## beta-Si3N4 (space group P63/m), Zn on Si's site, net spin 2 μB at charge 0 and 1 μB at charge -1
HSE06 results
remark: such energies were too low in their lab check
vertical PL energy, conduction band electron captured by the defect at q = 0: 4.36 eV
vertical photoionization energy for hole emission from charge state 0: 1.40 eV

## α-quartz SiO2, scandium replacing silicon (ScSi), net spin 1 μB at charge 0 and 0 μB at charge -1
HISS results
remark: such values missed their lab check
vertical PL energy, conduction band electron captured by the defect at q = 0: 5.17 eV
vertical absorption energy for exciting an electron from the defect at charge -1 to the conduction band: 8.25 eV
vertical PL energy, valence band hole captured by the defect at q = -1: 0.73 eV
vertical photoionization energy for hole emission from charge state 0: 3.81 eV

## InGaZnO4 (space group P2/m), vacancy of Ga next to a vacancy of O, with its cations ordered, on the O site with 2 Ga + 2 Zn neighbours at a mean 1.99 Å, net spin 2 μB at charge +1 and 1 μB at charge 0
DD-r2SCAN results
remark: one charge is never the lowest (negative U); such values missed their lab check
vertical PL energy, conduction band electron captured by the defect at q = +1: 1.21 eV
vertical absorption energy for exciting an electron from the defect at charge 0 to the conduction band: 3.63 eV
vertical PL energy, valence band hole captured by the defect at q = 0: 0.45 eV
vertical photoionization energy for hole emission from charge state +1: 2.87 eV

## m-ZrO2, silicon replacing zirconium (SiZr), net spin 1 μB at charge +1 and 0 μB at charge 0, in a metastable form at charge +1
DD-r2SCAN results
remark: such values missed their lab check
vertical PL energy, conduction band electron captured by the defect at q = +1: 3.37 eV

## HfZrO4 (space group Pc), Co on Hf's site, net spin 4 μB at charge -1 and 3 μB at charge -2
HSE06 results
remark: such energies were too low in their lab check
vertical PL energy, conduction band electron captured by the defect at q = -1: 2.48 eV
vertical absorption energy for exciting an electron from the defect at charge -2 to the conduction band: 4.63 eV

## GaN, tungsten interstitial (W_i), net spin 1 μB at charge +5 and 0 μB at charge +4
r2SCAN results
remark: an unsure charge correction; one charge would lose its carrier to a band; such energies were too low in their lab check
vertical PL energy, conduction band electron captured by the defect at q = +5: 1.86 eV
vertical photoionization energy for hole emission from charge state +5: 0.51 eV

## diamond-cubic Ge (space group Fd-3m), Pt on Ge's site, net spin 0 μB at charge 0 and 1 μB at charge -1
DD-r2SCAN results
remark: the spin is unsure; such values missed their lab check
vertical PL energy, conduction band electron captured by the defect at q = 0: 0.17 eV
vertical absorption energy for exciting an electron from the defect at charge -1 to the conduction band: 0.40 eV
vertical PL energy, valence band hole captured by the defect at q = -1: 0.31 eV
vertical photoionization energy for hole emission from charge state 0: 0.53 eV

## 4H-SiC, boron replacing carbon (BC), on the quasi-cubic site of C, net spin 1 μB at charge 0 and 0 μB at charge -1
r2SCAN results
remark: such energies were too low in their lab check
vertical PL energy, conduction band electron captured by the defect at q = 0: 1.94 eV
vertical absorption energy for exciting an electron from the defect at charge -1 to the conduction band: 2.45 eV
vertical PL energy, valence band hole captured by the defect at q = -1: 0.15 eV
vertical photoionization energy for hole emission from charge state 0: 0.67 eV

## C (space group Fd-3m), Cu on C's site, net spin 2 μB at charge +1 and 3 μB at charge 0
DD-r2SCAN results
remark: the spin is unsure; such values missed their lab check
vertical PL energy, conduction band electron captured by the defect at q = +1: 4.49 eV
vertical absorption energy for exciting an electron from the defect at charge 0 to the conduction band: 4.84 eV
vertical PL energy, valence band hole captured by the defect at q = 0: 0.75 eV
vertical photoionization energy for hole emission from charge state +1: 1.09 eV

## zinc-blende Si0.5Ge0.5, mercury replacing silicon (HgSi), an ordered alloy, net spin 3 μB at charge +1 and 2 μB at charge 0
HSE06 results
remark: the spin is unsure; such energies were too low in their lab check
vertical PL energy, conduction band electron captured by the defect at q = +1: 0.95 eV
vertical photoionization energy for hole emission from charge state +1: 0.14 eV

## monoclinic HfO2 (space group P21/c), rhodium replacing hafnium (RhHf), net spin 2 μB at charge +1 and 1 μB at charge 0
DD-r2SCAN results
remark: the spin is unsure; the host also self-traps holes; such values missed their lab check
vertical PL energy, valence band hole captured by the defect at q = 0: 0.47 eV
vertical photoionization energy for hole emission from charge state +1: 2.14 eV

## α-Al2O3 (space group R-3c), selenium replacing oxygen (SeO), net spin 1 μB at charge +3 and 0 μB at charge +2, in a metastable form at charge +3
r2SCAN results
remark: one charge is never the lowest (negative U); such energies were too low in their lab check
vertical PL energy, conduction band electron captured by the defect at q = +3: 5.28 eV
vertical photoionization energy for hole emission from charge state +3: 1.87 eV

## Si, gallium–vacancy pair (GaSi–VSi), net spin 1 μB at charge 0 and 2 μB at charge -1
HISS results
remark: the spin is unsure; such values missed their lab check
vertical PL energy, conduction band electron captured by the defect at q = 0: 0.37 eV
vertical absorption energy for exciting an electron from the defect at charge -1 to the conduction band: 0.73 eV
vertical PL energy, valence band hole captured by the defect at q = -1: 0.68 eV
vertical photoionization energy for hole emission from charge state 0: 1.05 eV

## ZnO, vacancy on the zinc sublattice (VZn), net spin 3 μB at charge +1 and 2 μB at charge 0
HSE06 results
remark: such energies were too low in their lab check
vertical PL energy, conduction band electron captured by the defect at q = +1: 1.57 eV
vertical photoionization energy for hole emission from charge state +1: 0.98 eV

## cubic In2O3, chromium replacing indium (CrIn), on the In site with 6 O neighbours at a mean 2.18 Å, net spin 2 μB at charge +1 and 3 μB at charge 0, in a metastable form at charge +1
HSE06 results
remark: the host also self-traps holes; such energies were too low in their lab check
vertical PL energy, valence band hole captured by the defect at q = 0: 0.14 eV
vertical photoionization energy for hole emission from charge state +1: 1.93 eV

## wurtzite AlN (space group P63mc), Be on Al's site next to a vacancy of Al, net spin 0 μB at charge -2 and 1 μB at charge -3
r2SCAN results
remark: the spin is unsure; may be a broken-symmetry spin state; the pair isn't bound at some charges; such energies were too low in their lab check
vertical PL energy, conduction band electron captured by the defect at q = -2: 1.92 eV
vertical absorption energy for exciting an electron from the defect at charge -3 to the conduction band: 3.08 eV
vertical PL energy, valence band hole captured by the defect at q = -3: 1.83 eV
vertical photoionization energy for hole emission from charge state -2: 2.99 eV